Computed values

Crystal & Symmetry & Functional & Remark & Total magnetic moment per atom [μB per atom] \\
\hline
Sr10MnRu4O20 & I4/m & DFT (r2SCAN) & the magnetic order is undecided & 0.37 \\
cubic rubidium germanium iodide & - & DFT (r2SCAN) & - & 0.00 \\
Zr2Nb & P4/nmm & DFT (r2SCAN) & - & 0.00 \\
Ti3IrN & Imma & DFT (r2SCAN) & - & 0.00 \\